Computed values

When B4N3P [P-6m2, hexagonal] is calculated with PBE+D3(BJ), the cell volume per atom is 11 Å³ per atom.
We ran DFT-PBEsol on Ag3BGd [Pm-3m, cubic] and found that its density is 9.293 g cm⁻³, its average nearest-neighbor distance is 2.407 Å, its a is 4.445 Å and its avg. NN distance at the Ag site (2 neighbors) is 2.223 Å.